Formula  Case  Theory  Remark  Resistance-area product [fΩ m²]  Average reflection probability R [%]  Specific Landauer conductance (per unit area) [×10¹⁵ S/m²]
L12-Al3Sc(111)/C (3.5 nm⁻²)/L12-Al3Sc(111) stack  listed from the bottom up, close-packed rows parallel, the two leads aligned  PBEsol + Landauer transport  the same calculation in r2SCAN missed its lab check on sharp joins of pure metals; an idealized interface; a lower structure may exist  1.10  37.3  0.3395